compound, symmetry, case, theory, remark, result
"Ru(0001), with a quarter layer of O in hcp hollows (2×2)", -, "gain peak (mostly the umbrella of CH3 bonded to Al) in the infrared difference spectrum (after less before, reacting groups only, field normal to the surface, 20 cm-1 line width) of the step AlMe3 → AlMe2* + Me*, 1.0 nm² cell", r2SCAN+rVV10, not checked against measurements; the product may have lower forms, ΔIIR gained per cell (equal-height single line) 5.0 km/mol
SiO2 film on (1-100)-oriented 4H-SiC, -, C atom (bonded to 3 Si at 1.79 to 1.80 Å; 1.7 Å from the defect's centre; 0.4 Å into the 4H-SiC from the interface) at interstitial H (charge -1; 1.2 Å into the amorphous SiO2 from the interface) in a stack, r2SCAN ΔSCF on HSE06 geometries, "atoms' shifts narrowly missed their lab check; one small model of the interface; its carriers may lie in a trap of the stack's own; the H stays a proton, with its electrons on the stack's own atoms", shift in the carbon 1s core-electron binding energy from its mean inside the pristine 4H-SiC -2.04 eV
h-BN, P63/mmc, "N on B's site, net spin 1 μB at charge +1 and 0 μB at charge 0", DD-r2SCAN, -, donor level (1+/0) above Ev 2.60 eV; donor level (1+/0) below Ec 4.13 eV
"In-Ga-Zn oxide (amorphous, 1:4:1 metal atomic ratio)", -, "Ga atom (bonded to 4 O; 3.12 Å from the defect) at an O vacancy (charge +2; the missing O was bonded to 1 In and 3 Ga; nearest metals Ga at 2.1 Å, Ga at 2.2 Å, Ga at 2.3 Å, In at 2.5 Å and Ga at 3.1 Å)", LAK on r2SCAN geometries, such values missed their lab check; a learned potential made the glass; includes a lasting rearrangement of the glass, ⁷¹Ga quadrupolar coupling constant C_Q 5.5 MHz
Si–Si bond cleavage in SiH2F-SiH3 (a cluster model of silicon) via acid hydrolysis with aqueous H3O⁺, -, "explicit solvation by 3 further H2O, 1 mol dm⁻³ etchant, by an associative mechanism", r2SCAN-D4/SMD//B3LYP-D4, "this method missed its lab check; the change with temperature is unreliable; probably too high, as the hydronium must stay beside the bond", lg(k/s⁻¹) per bond from Eyring theory at 80 °C and c(etchant) = 1 mol/L -10.1; lg(k/s⁻¹) per bond from Eyring theory at 160 °C and c(etchant) = 1 mol/L -7.7
wurtzite GaN, "P63mc, No. 186", "Li interstitial complexed with Cd at the Ga position, charge +1, spin 1/2, about Cs symmetry, nucleus: Cd with 4 N at 2.10 to 2.21 Å and 1 Li at 2.40 Å, part of the defect, 2.19 Å from the atom with the most spin", DD-PBE0 on HSE06 geometries, the isotropic part lacks core polarization, A_iso(¹¹¹Cd) 343 MHz; axial part (A∥ − a_iso)/2 of the cadmium-111 hyperfine interaction -42.0 MHz
"Pt at the Cu/SiO2 coincidence phase boundary, (111) plane of Cu against the O-terminated (0001) plane of α-quartz SiO2", -, "A = 0.66 nm² per solute, coincidence lattice of 4:1 surface meshes, azimuthal rotation 0°, SiO2 strained by 2.8% and 2.8%", DFT-PBEsol, "not checked against measurements; an idealized interface, with no sites tried inside the SiO2", "minimum segregation energy over all sites, relative to a substitutional site in bulk Cu (negative if bound) 0.05 eV"
"In-Ga-Zn oxide (amorphous, 2:1:3 metal atomic ratio)", -, "O atom (bonded to 2 In and 1 Ga; 2.82 Å from the defect) at an O vacancy holding two H (charge 0; as two H on metals; the missing O was bonded to 2 In and 2 Zn; nearest metals In at 2.2 Å, In at 2.2 Å, Zn at 2.4 Å, Zn at 3.1 Å and Zn at 3.1 Å)", DFT-r2SCAN, not checked against measurements; a learned potential made the glass; with the core hole its sign may differ, initial-state O 1s binding energy relative to the average for oxygen in the defect-free film -0.13 eV; initial-state oxygen 1s core-electron binding energy minus that of the same atom without the defect 0.07 eV